r2SCAN gives La4AuIn12 in No. 229 a V_zz at the La nucleus of 6.87 ×10²¹ V/m², an EFG asymmetry (La) of 0.00, an absolute value of the nuclear quadrupole coupling constant of lanthanum of 34.2 MHz, a maximum lanthanum nuclear quadrupole resonance (NQR) frequency of 7.33 MHz and a V_zz at the Au nucleus of 0.00 ×10²¹ V/m².
r2SCAN gives lanthanum scandium oxide (LaScO3) in No. 194 a V_zz at the La nucleus of 19.2 ×10²¹ V/m², an EFG asymmetry (La) of 0.00, an absolute value of the nuclear quadrupole coupling constant of lanthanum of 95.6 MHz, a maximum lanthanum nuclear quadrupole resonance (NQR) frequency of 20.5 MHz, a V_zz at the Sc nucleus of -9.51 ×10²¹ V/m² and an EFG asymmetry (Sc) of 0.00.
r2SCAN+U predicts that Sr4Fe3RuO12 in No. 123 has a V_zz at the Sr nucleus of -0.94 ×10²¹ V/m², an EFG asymmetry (Sr) of 0.78, an absolute value of the nuclear quadrupole coupling constant of strontium of 6.96 MHz, a maximum strontium nuclear quadrupole resonance (NQR) frequency of 1.10 MHz, a V_zz at the Ru nucleus of 1.61 ×10²¹ V/m² and an EFG asymmetry (Ru) of 0.00.
r2SCAN predicts that BaCaCuSi3 in No. 69 has a V_zz at the Ba nucleus of 6.45 ×10²¹ V/m², an EFG asymmetry (Ba) of 0.63, an absolute value of the nuclear quadrupole coupling constant of barium of 36.8 MHz, a maximum barium nuclear quadrupole resonance (NQR) frequency of 19.6 MHz, a V_zz at the Ca nucleus of 0.48 ×10²¹ V/m² and an EFG asymmetry (Ca) of 0.11.